Simulation summary

optPBE-vdW gives an orthorhombic PuSb2(110) slab in Cmce (8.6 Å film) a work function of 3.89 eV.
r2SCAN+D3(BJ) predicts that zirconium-site vanadium (site 1 of 2) in trigonal ordered Hf0.6Zr0.4Se1.2Te0.8 in P3m1 (1 in 6) has a lattice constant a of 3.817 Å, a lattice constant c of 32.26 Å, a mean distance from the doped site to its 6 nearest neighbours of 2.690 Å and a change in volume per atom of -1.075 %.
r2SCAN+D3(BJ)-ATM predicts that a neutral missing carbon atom in cubic CMgTi3 in Pm-3m (40-atom cell, from the pure elements) has a formation energy of 3.24 eV.
MS2 predicts that Mg5S3Se2 in Immm has a hole mass (harmonic mean over directions) of 0.604 m_e.